tetragonal Hf2TiCN2 [I4/mmm], (001) surface plane, slab thickness = 13.7 Å by GGA-PBE → mean NN distance 2.193 Å, distance between the top and bottom atomic planes of the slab 11.44 Å, minimum nearest-neighbour distance 2.123 Å
CoPt2Ni [Pmmm], (110) surface, 6.4 Å film by PW91 → work function φ 5.24 eV